DFT results

SevenNet-l3i5 (machine-learned potential) run on Cr1 Mn2 Si1 in I4/mmm, #139 (remark: doubtful: it relaxed to a cell whose proportions differ from the given one's by over 8%) finished: atomic volume = 11.4 A^3/atom
SevenNet-0 (machine-learned potential) run on Lu2 O7 Ta1 Y1 in Cmcm, #63 finished: bulk modulus = 166 GPa
DFT-r2SCAN run on Hf2 Sb4 Ta3 in Cm, #8 finished: lattice parameter a = 14.71 Å, b-axis lattice constant = 3.619 Å, c lattice constant = 10.34 Å, theoretical density = 11.52 g/cm3, average nearest-neighbor distance ⟨dNN⟩ = 2.839 Å, interaxial angle β in the conventional cell = 133.4 deg
MACE-MPA-0 (machine-learned potential) run on Cu1 In2 Sb1 Se2 in I-4m2, #119, using the CuIn2AsSe2 cell parameters finished: arithmetic mean of the Voigt and Reuss shear moduli = 15.98 GPa, modulus of elasticity (Hill average) = 44.29 GPa, C11 = 91.63 GPa, C12 = 45.09 GPa, C13 = 58.73 GPa, C33 = 74.93 GPa